Computed values

- SnTiSSe3 (space group P3m1, #156): SCAN (remark: doubtful: it includes the strain energy of another functional's geometry) formation energy -0.81 eV/atom
- Ti4Ni3PtGe4 (space group P-43m, #215): MS0 formation energy -0.81 eV/atom
- PbCdSSe (space group P3m1, #156): PET-OMAD-S (machine-learned potential) formation energy -0.53 eV/atom
- HfTi3N4 (space group Pmmm): PBEsol+SOC (remark: doubtful: it includes the strain energy of another functional's geometry) formation energy -1.92 eV/atom
- Cs2SnBrI3 (space group Immm, #71): r²SCAN formation energy -1.47 eV/atom
- IrRh5Co4 (space group Cmmm, #65): PBEsol (remark: not the ground state) formation energy 0.06 eV/atom
- K3SbTe3 (space group R3m, #160): r²SCAN formation energy -0.91 eV/atom
- Sc2RuPd (space group P4/mmm, #123): HSE06 formation energy -1.01 eV/atom
- TiTa2NbC4 (space group P4/mmm, #123): r²SCAN formation energy -0.84 eV/atom
- SrPtGa2Si (space group I4mm): r2SCAN+rVV10 (remark: doubtful: it includes the strain energy of another functional's geometry) formation energy -0.74 eV/atom
- Pb2Hg2Se3Te (space group R3m, #160): PBEsol+D3 formation energy -0.18 eV/atom
- Pt3Cd2 (space group P-3m1): HSE06 formation energy -0.23 eV/atom
- MnCo4InGa2 (space group Pmmm, #47): AM05 (remark: doubtful: it includes the strain energy of another functional's geometry) formation energy -0.13 eV/atom
- Zn2Si (space group Fm-3m): r2SCAN+D3(BJ) formation energy 0.11 eV/atom
- In6AlAs6P (space group R3m, #160): PBEsol formation energy -0.22 eV/atom
- Ga2TeS2 (space group I41md, #109): PBEsol formation energy -0.57 eV/atom
- Ba3Pd3Zn3CdSi2 (space group Cm, #8): MACE-MPA-0 (machine-learned potential) formation energy -0.45 eV/atom
- RbKNb2O6 (space group I4mm, #107): TM formation energy -2.61 eV/atom
- Zr3SiSe (space group Cmcm, #63): rSCAN (remark: doubtful: it includes the strain energy of another functional's geometry) formation energy -0.97 eV/atom
- K4PdPtS4 (space group Cm, #8): r2SCAN+D3(BJ)-ATM (remark: doubtful: it includes the strain energy of another functional's geometry) formation energy -1.14 eV/atom
- Ga4P3As (space group Pmm2, #25): r²SCAN formation energy -0.50 eV/atom
- Ga2GeSe (space group I-42d, #122): PBEsol formation energy -0.27 eV/atom
- Zn5SSe3Te (space group R3m, #160): r2SCAN+rVV10 (remark: doubtful: it includes the strain energy of another functional's geometry) formation energy -0.77 eV/atom
- TaWIr10 (space group C2/m, #12): r2SCAN-L formation energy -0.32 eV/atom